1. Ca6Cr2O (space group Fm-3m, #225): PET-OMat-S (machine-learned potential) (remark: not the ground state) volume 28.9 Å³/atom
2. InNbH5 (space group Imma, #74): PET-MAD-S 1.6 (machine-learned potential) (remark: without LO-TO splitting) highest zone-center phonon 1791 cm-1
3. In2Fe2SbTe3 (space group Imm2, #44): PET-OMat-S (machine-learned potential) (remark: without LO-TO splitting) highest zone-center phonon 202 cm-1
4. sodium oxide (space group P42/mnm, #136): HSE06 hybrid DFT calculated smallest direct gap 2.370 eV
5. Pt2Ni (space group P-3m1): r2SCAN meta-GGA magnetic moment 0.58 μB/atom
6. MgHgZn2Te4 (space group Amm2): CHGNet 0.3.0+D3(BJ) (machine-learned potential) volume 30.9 Å³/atom
7. Pd2NiSn (space group P4/mmm, #123): HSE06 hybrid DFT volume 14.9 Å³/atom
8. Cu2Se3 (space group R-3m): r2SCAN+D3(BJ) volume 17.4 Å³/atom
9. Pd3Pt2Ni3 (space group R3m, #160), without spin polarization: r2SCAN meta-GGA volume 13.5 Å³/atom
10. Fe3Co3Pd4 (space group P3m1): MACE-MPA-0 (machine-learned potential) formation energy 0.06 eV/atom
11. Co6HfGe4 (space group P-6m2, #187): r2SCAN meta-GGA density 9.862 g/cm³, mean distance to the nearest neighbour 2.356 Å, lattice constant a 6.691 Å, lattice constant c 3.573 Å, mean distance from the Co site to its first shell of neighbours 2.489 Å
12. Al3PAsSb (space group P3m1), on the lattice of Ga3PAsSb: DFT (PBEsol) (remark: doubtful: the gap is so narrow that the bands may be inverted) electron effective mass 0.37 m_e
13. Sc3Cu4 (space group I4/mmm, #139): DFT (PBEsol) bulk modulus 92 GPa
14. MnB2 (space group P6/mmm), +2.4% uniaxial strain along [0001]: DFT (PBEsol) uniaxial stress, positive in tension 6.725 GPa
15. C2Br6Se (space group P21/m), at 3 GPa: DFT-LDA calculated band gap 0.67 eV
16. CsHAs2MoO9 (space group P21/c, #14): r2SCAN meta-GGA (remark: doubtful: two programs disagree under PBEsol) electron effective mass 3.12 m_e
17. Ti8NiZn3 (space group P4/mmm, #123): MS1 (remark: doubtful: it includes the strain energy of another functional's geometry) formation energy -0.23 eV/atom
18. Ag6SeO6 (space group R-3, #148), +2% (11-20) biaxial strain: DFT (PBEsol) calculated band gap 0.00 eV
19. LaAg4Al3 (space group R-3m, #166): PET-OMat-S (machine-learned potential) (remark: without LO-TO splitting) highest zone-center phonon 267 cm-1
20. CsCl-type VRu: HSE06 hybrid DFT density of states within about 0.2 eV of the Fermi level 1.171 states/eV per atom, mean Fermi velocity 4.053 10⁵ m/s, shear modulus (Hill average) 73.06 GPa, Young's modulus (Hill average) 202.1 GPa, elastic constant C11 376.5 GPa, elastic constant C12 244.3 GPa
21. In3Te4 (space group R-3m, #166), [0001] axis strained uniaxially by -3%: r2SCAN+D3(BJ) volume 30.4 Å³/atom
22. BaCaMnO4 (space group I4mm, #107), [001] axis strained uniaxially by +1%: r2SCAN+rVV10 (remark: doubtful) electron effective mass 0.41 m_e
23. MnPd2Co (space group I4/mmm): r2SCAN meta-GGA density of states within about 0.2 eV of the Fermi level 0.546 states/eV per atom, mean Fermi velocity 4.477 10⁵ m/s, spin polarisation near the Fermi level -51.27 %, largest spin moment on one atom 4.088 μB, orbital moment of the most magnetic element 0.011 μB
24. C6H3Cl3 (space group C2/c, #15), at a pressure of 3 GPa: HSE06+D3 calculated smallest direct gap 4.337 eV, hole mass (harmonic mean over directions) 1.465 m_e